Simulation summary

DFT-HSE06 gives the (0 0 1) face of Pd4Cu3In2 (C2/m) (15.9-Å-thick slab) a near-Fermi-level density of states (DOS, window half-width ≈ 0.2 eV) of 0.246 states/eV per atom.
HSEsol gives Ti3Pd3Ge2Si (P-62m) a near-Fermi-level density of states (DOS, window half-width ≈ 0.2 eV) of 0.205 states/eV per atom.
r2SCAN+SOC gives the (1 1 0) face of PtAg2Cu3 (Pmmm) (6.6-Å-thick slab) a near-Fermi-level density of states (DOS, window half-width ≈ 0.2 eV) of 0.337 states/eV per atom.
DFT (LDA) gives the (1 0 0) face of AgAl3 (P4/nmm) (7.2-Å-thick slab) (remark: doubtful) a near-Fermi-level density of states (DOS, window half-width ≈ 0.2 eV) of 0.471 states/eV per atom.
DFT-r2SCAN predicts that the (110) surface of TaWMoSi6 (I4mm) (9.1 Å film) (remark: doubtful) has a near-Fermi-level density of states (DOS, window half-width ≈ 0.2 eV) of 0.462 states/eV per atom.
r2SCAN+SOC predicts that Ru2Rh (P-3m1) has a near-Fermi-level density of states (DOS, window half-width ≈ 0.2 eV) of 0.971 states/eV per atom.
rev-vdW-DF2 gives the (0 1 0) face of CaLaNiCu (Amm2) (7.9-Å-thick slab) a near-Fermi-level density of states (DOS, window half-width ≈ 0.2 eV) of 0.908 states/eV per atom.
DFT-HSE06 predicts that a (010)-oriented film of MnFe3Co (~8 Å thick, indexed on the ordered crystal's axes, outermost Mn replaced by Ni) has a near-Fermi-level density of states (DOS, window half-width ≈ 0.2 eV) of 0.286 states/eV per atom, a spin polarization near the Fermi level of -18.05 % and a largest single-site spin moment (m_max) of 3.617 μ_B.
vdW-DF2 gives the (100) surface of BaMg2AgSi (I4mm) (9.1 Å film) a near-Fermi-level density of states (DOS, window half-width ≈ 0.2 eV) of 0.506 states/eV per atom.
DFT-r2SCAN predicts that the (010) surface of LaPdCuSn2 (P21/m) (13.4 Å film) has a near-Fermi-level density of states (DOS, window half-width ≈ 0.2 eV) of 0.528 states/eV per atom.
DFT-r2SCAN gives the (1 0 0) face of Rh2Pt (I4/mmm) (9.5-Å-thick slab) (remark: doubtful) a near-Fermi-level density of states (DOS, window half-width ≈ 0.2 eV) of 1.672 states/eV per atom.
DFT-HSE06 gives the (110) surface of AgCu2 (I4/mmm) (9.6 Å film) a near-Fermi-level density of states (DOS, window half-width ≈ 0.2 eV) of 0.185 states/eV per atom.
GAM gives the (10-10) surface of BaTaSe3 (P63/mmc) (18.4 Å film) a near-Fermi-level density of states (DOS, window half-width ≈ 0.2 eV) of 0.417 states/eV per atom.
TM gives the (0 0 1) face of PtPS (P213) (8.7-Å-thick slab) a near-Fermi-level density of states (DOS, window half-width ≈ 0.2 eV) of 0.354 states/eV per atom.
DFT-PBEsol gives the (1 1 0) face of Y4RuPt3 (P4/mmm) (7.3-Å-thick slab) (remark: doubtful) a near-Fermi-level density of states (DOS, window half-width ≈ 0.2 eV) of 0.762 states/eV per atom.
optB88-vdW gives RuIr3 (P63/mmc) a near-Fermi-level density of states (DOS, window half-width ≈ 0.2 eV) of 1.106 states/eV per atom.